Calculated properties

compound	space group	system	theory	remark	core-level W 4f binding-energy shift (relative to the perfect crystal) [eV]
tungstenite (WS2)	P63/mmc	v_S–N_S, 2H polytype, at the measured lattice, charge +1, atom: W with 1 N at 1.94 Å and 4 S at 2.37 to 2.38 Å, 1.9 Å from the defect	HSE06 ΔSCF on r2SCAN geometries	such values missed their lab check, which had only other elements	0.71